t-HfO2:Er (P42/nmc) with 6.25% Er on the cation sublattice and 1.56% charge-compensating V_O on the O sublattice, stress-free, one quasi-random Hf30Er2O63 cell by r²SCAN+rVV10 -> Er effective coordination number 7.7, average length of bonds to Er 2.306 Å, Hf effective coordination number 6.7, average length of bonds to Hf 2.142 Å, O effective coordination number 3.4, average length of bonds to O 2.150 Å
polar Pca2₁ phase of HfO2 with 6.25 cat.% Er and compensating vacancies on 1.56% of O sites, (001) film at 0% biaxial strain, one quasi-random Hf30Er2O63 cell by r²SCAN+rVV10 -> Er effective coordination number 6.4, average length of bonds to Er 2.245 Å, Hf effective coordination number 6.7, average length of bonds to Hf 2.129 Å, O effective coordination number 3.4, average length of bonds to O 2.133 Å
Er-doped m-ZrO2 (P21/c), 6.25 cat% Er, with 1.56% compensating O vacancies, clamped to the polar phase's (001) plane at +2% biaxial strain, in its own lowest orientation, one quasi-random Zr30Er2O63 cell by r²SCAN+rVV10 -> Er effective coordination number 6.8, average length of bonds to Er 2.263 Å, Zr effective coordination number 6.6, average length of bonds to Zr 2.137 Å, O effective coordination number 3.4, average length of bonds to O 2.144 Å